LDA run on (110)-oriented Al3Co surface (P4/mmm), 9.7 Å thick film (remark: doubtful: it includes the strain energy of another functional's geometry) finished: surface formation energy = 1.84 J m⁻²
PBEsol run on (10-10)-oriented wurtzite cadmium telluride surface, 7.9 Å thick film (remark: doubtful: it includes the strain energy of another functional's geometry) finished: surface formation energy = 0.22 J m⁻²
PBEsol run on lithium tetrafluoroaluminate (LiAlF4) (P-43m), (110) face, 8.8 Å thick film finished: surface formation energy = 0.29 J m⁻²
PET-OMat-S (machine-learned potential) run on (11-20)-oriented AlNb surface (P-6m2), 8.8 Å thick film finished: surface formation energy = 1.68 J m⁻²
LDA run on (11-20)-oriented GaHf surface (P-6m2), 6.2 Å thick film (remark: doubtful: it includes the strain energy of another functional's geometry) finished: surface formation energy = 1.45 J m⁻²
r²SCAN run on zirconium silicon sulfide (ZrSiS) (P4/nmm), (100) face, 8.9 Å thick film finished: surface formation energy = 1.77 J m⁻²
PBEsol run on (110)-oriented AlCuCo surface (F-43m), 9.7 Å thick film finished: surface formation energy = 1.46 J m⁻²
r²SCAN run on (100)-oriented ordered Ta0.5Nb0.5N surface (Imm2), 7.4 Å thick film (remark: doubtful: it includes the strain energy of another functional's geometry) finished: surface formation energy = 3.26 J m⁻²
PBE run on (100)-oriented IrTiSi2 surface (Pmn2_1), 7.9 Å thick film finished: surface formation energy = 1.29 J m⁻²
PBE run on (110)-oriented Ni2Fe surface (I4/mmm), 3.6 Å thick film finished: surface formation energy = 2.22 J m⁻²
PBE+D3 run on ZnAl (R-3m), (11-20) surface, 8.6 Å film (remark: doubtful: it includes the strain energy of another functional's geometry) finished: surface formation energy = 1.15 J m⁻²
PBE run on (11-20)-oriented In2CS surface (R3m), 5.8 Å thick film finished: surface formation energy = 0.80 J m⁻²
PBE run on Pd (Fm-3m), (111) surface, 13.4 Å film finished: surface formation energy = 1.33 J m⁻²; vs experiment: Pd (fcc, Fm-3m): mean surface energy 2.1 J/m²
RPBE run on white tin (tin), (110) face, 4.1 Å thick film finished: surface formation energy = 0.32 J m⁻²; vs experiment: Sn (I41/amd): mean surface energy 0.68 J/m² (solid at melting point)
PET-OMAD-S (machine-learned potential) run on (110)-oriented zinc-blende beryllium telluride surface, 9.9 Å thick film finished: surface formation energy = 0.51 J m⁻²
PET-MAD-S 1.6 (machine-learned potential) run on (100)-oriented PtRb2S2 surface (Immm), 7.4 Å thick film finished: surface formation energy = 0.98 J m⁻²